Simulation summary

The recoil ejection of ZnCl from the surface of amorphous InGaZnO4 bearing OH, reconstructed and then loaded with 5.2 HCl per square nanometre (outward normal recoil of the entire ZnCl group, E = 4.243 eV (1 Zn-O + 2 Zn-Cl bonds to the substrate, Zn depth 1.47 Å from the topmost atom), 1.16 nm² lateral cell, 0 K, 1 trajectory, ejected fragment = kicked atoms + ligands carried along − any that split off) was studied in r2SCAN molecular dynamics (remark: a learned potential made the glass), where its maximum restoring force on the departing fragment equals 2.41 eV/Å and its fragment rise at F_max equals 0.93 angstrom.
The recoil ejection of Cl from the surface of dimerized Si0.5Ge0.5(100) (2×1) precovered with one H per dimer atom and loaded with an additional 2.4 HCl per nm² (kick along the outward normal to the Cl atom, which has 1 Cl-Si bond to the surface and is outermost, 1.22 nm² cell at 0 K, one trajectory after a recoil of 4.203 eV, the departing fragment being the kicked atoms with any ligands that hung on them, less any that have broken away) was studied in r2SCAN molecular dynamics, where its maximum restoring force on the departing fragment equals 2.57 eV/Å and its fragment rise at F_max equals 1.62 angstrom.
Within r2SCAN molecular dynamics, the recoil ejection of HfF from the surface of monoclinic HfO2(-111), initially bare, with O replaced by 2 F at 5.3 per nm² (outward normal recoil of the entire HfF group, E = 20.54 eV (3 Hf-O + 4 Hf-F bonds to the substrate, Hf depth 1.86 Å from the topmost atom), 1.31 nm² lateral cell, 0 K, 1 trajectory, ejected fragment = kicked atoms + ligands carried along − any that split off) (remark: may be off, as the trajectory didn't conserve energy well) is found to have a maximum restoring force on the departing fragment of 7.80 eV/Å and a fragment rise at F_max of 1.96 angstrom.
Within r2SCAN molecular dynamics, the recoil ejection of AlBr2 from the surface of initially clean Al(111) with 4.8 Br atoms added per nm² (kick along the outward normal to the group AlBr2 as a whole, which has 1 Al-Al and 1 Al-Br bonds to the surface and whose Al lies 0.98 Å below the highest atom, 0.83 nm² cell at 0 K, one trajectory after a recoil of 4.764 eV, the departing fragment being the kicked atoms with any ligands that hung on them, less any that have broken away) is found to have a maximum restoring force on the departing fragment of 1.73 eV/Å and a fragment rise at F_max of 2.00 angstrom.
The recoil ejection of Si from the surface of Si(111), with one H on each top Si atom, then modified (added HF: 1.7 per nm²) (kick along the outward normal to the Si atom and not to its ligands, which has 1 Si-Si, 2 Si-F and 1 Si-H bonds to the surface or its ligands and lies 0.65 Å below the highest atom, 1.15 nm² cell at 0 K, one trajectory after a recoil of 5.19 eV, the departing fragment being the kicked atoms with any ligands that hung on them, less any that have broken away) was studied in r2SCAN molecular dynamics (remark: may be off, as the trajectory didn't conserve energy well), where its maximum restoring force on the departing fragment equals 1.70 eV/Å and its fragment rise at F_max equals 0.25 angstrom.
Within r2SCAN molecular dynamics, the recoil ejection of MoH from the surface of initially bare Mo(110), then modified (added H: 1.2 per nm²) (kick along the outward normal to the group MoH as a whole with ligands that it shared with its neighbours, which has 10 Mo-Mo and 2 H-Mo bonds to the surface and whose Mo lies 1.11 Å below the highest atom, 0.84 nm² cell at 0 K, one trajectory after a recoil of 7.852 eV, the departing fragment being the kicked atoms with any ligands that hung on them, less any that have broken away) is found to have a maximum restoring force on the departing fragment of 2.88 eV/Å and a fragment rise at F_max of 0.54 angstrom.
Within r2SCAN molecular dynamics, the recoil ejection of WH from the surface of initially clean W(110) with 28.3 H atoms added per nm² (kick along the outward normal to the group WH as a whole, which has 10 W-W and 4 W-H bonds to the surface and whose W lies 1.73 Å below the highest atom, 0.85 nm² cell at 0 K, one trajectory after a recoil of 11.28 eV, the departing fragment being the kicked atoms with any ligands that hung on them, less any that have broken away) is found to have a maximum restoring force on the departing fragment of 4.49 eV/Å and a fragment rise at F_max of 0.98 angstrom.